Simulation summary

Crystal & Space group & Case & Functional & Remark & Result \\
\hline
BaMg$_2$O$_3$ & P$\bar{3}$m1 & - & r²SCAN & - & ρ 5.09 g/cm3; energy relative to the most stable decomposition products 331 meV per atom; cohesive energy 4.90 eV atom⁻¹ \\
Cu$_2$GeSe$_4$ & I$\bar{4}$2m & - & r²SCAN+rVV10 & - & G 12 GPa; Young's modulus 33 GPa \\
Mg$_2$C$_3$ & Pnnm & - & r²SCAN & - & lattice thermal conductivity along the a axis at 300 K from the Boltzmann transport equation with r2SCAN 33.24 W/(m·K); κ$_L$ along b at 300 K (r2SCAN, phonon BTE) 23.76 W/(m·K); c-axis κ$_{lat}$ at 300 K from first-principles Boltzmann transport (r²SCAN) 30.53 W/(m·K); phonon mean free path at which the normalized cumulative κ$_L$ reaches 0.5 (BTE with r2SCAN, T = 300 K) 67.0 nm; lattice contribution to the thermal conductivity at 300 K (directional average, single isotope per element, r2SCAN + BTE) 30.69 W/(m·K); τ$_{4ph}$⁻¹/τ$_{tot}$⁻¹ for heat-carrying modes (r2SCAN-BTE, T = 300 K) 6.2 % \\
Fe$_{13}$Ge$_2$ (100) surface & C2/m & - & r²SCAN & - & work function Φ 4.1 eV \\
Sc$_3$SiSe$_2$ & C2/c & - & r²SCAN & - & E$_f$ -1.5 eV atom⁻¹ \\
Sc$_3$Se$_2$S$_2$ & R$\bar{3}$m & - & r²SCAN & - & ρ 3.88 g/cm3; energy relative to the most stable decomposition products 101 meV per atom; cohesive energy 5.29 eV atom⁻¹; DOS at the Fermi level 0.27 per eV per atom \\
Ta$_4$Mo$_3$ & C2/m & - & GGA-PBEsol & - & ρ$_{ph}$(300 K) along the highest-conductivity axis, with SOC 6.45 uOhm cm; electrical resistivity anisotropy ratio (max/min) including spin-orbit coupling 2.29; Ziman resistivity ρ$_e$-ph at T = 77 K with spin-orbit coupling (SOC) 1.22 uOhm cm; phonon-limited TCR at 300 K with SOC 0.367 % per K; Drude scattering time τ at 300 K (with SOC) 14.4 fs; plasma frequency (PBEsol+SOC) 6.29 eV \\
Cu$_2$GaAlSe$_2$S$_2$ & C2 & - & strained cells' stresses (r²SCAN) & - & P-wave modulus (AMSET input) 125 GPa \\
MgPtO$_3$ & R$\bar{3}$ & - & r²SCAN & - & G 75 GPa; Young's modulus 198 GPa \\
ScNi$_2$Ge & Fm$\bar{3}$m & - & r²SCAN, harmonic & - & frequency of the lowest-lying optic mode at the Brillouin-zone centre (r²SCAN, imaginary taken as negative) 87 cm⁻¹; highest zone-centre mode frequency from r²SCAN, neglecting LO–TO splitting 274 cm⁻¹; lowest phonon frequency at cell-doubling wave vectors from r2SCAN (negative values denote imaginary modes) 61 cm⁻¹; softest unstable phonon frequency calculated with the r2SCAN functional (negative, or 0 if there is none) 0 cm⁻¹; highest frequency in the r²SCAN phonon dispersion 283 cm⁻¹; average phonon frequency (r2SCAN) 162 cm⁻¹ \\
CsAgGeF$_6$ & P312 & - & r²SCAN+rVV10 & - & E$_f$ -2.5 eV atom⁻¹ \\
Sc$_2$CoCuSn$_2$ & P3m1 & - & r²SCAN, harmonic & - & RMS displacement of Sn along one axis at 298 K (r2SCAN) 0.0766 Å \\
CuHg$_2$AlTe$_4$ & Pmn2$_1$ & - & r²SCAN+rVV10 with the gap of HSE06, with independent particles & - & film extinction coefficient at 365 nm 1.54; thin-film refractive index (n) at λ = 365 nm 3.07 \\
RaNiS$_2$ & Cmcm & - & r²SCAN+U & - & calculated E$_g$ (direct) 0.92 eV \\
Dy$_2$Pt$_2$O$_7$ & Fd$\bar{3}$m & - & HSE & - & average volume per atom 12 Å3/atom \\
Ta$_2$BC & Cmcm & - & r²SCAN & - & G 180 GPa; Young's modulus 449 GPa \\
Mg30CdZnO32 & P4/mmm & - & r²SCAN & - & total magnetic moment per atom 0.0 μB per atom \\
BaTi$_2$Nb$_2$O$_6$ & P4/mmm & - & r²SCANh & - & total magnetic moment per atom 0.0 μB per atom \\
K2MnS2 & Ibam & - & r²SCAN+rVV10 & - & E$_f$ -1.4 eV atom⁻¹ \\
CdGa$_4$As$_4$S (11$\bar{2}$3) surface & R3m & - & r²SCAN+rVV10 & may be polar & surface energy 0.9 J/m^2 \\
rorisite (CaClF) & P4/nmm & (001) surface & r²SCAN & - & surface energy 0.1 J/m^2 \\
HgGe2Sb2 & R-3m & - & r²SCAN+rVV10 & - & width of the energy window where the principal components of Re ε differ in sign 0.00 eV; chroma C* 6; perceptual lightness L* 88; a* (+ red, − green) -6; b* value -1; minimum plasma frequency over polarization directions 5.49 eV \\
AgCd$_2$InS$_4$ & Pmn2$_1$ & - & DD-r²SCANH with spin-orbit coupling & - & calculated bandgap energy 2.3 eV \\
Sc$_2$InS & R$\bar{3}$m & - & r²SCAN with the coupling to phonons & - & γ (r2SCAN, with SOC correction if any) 6.08 mJ/(mol K²) \\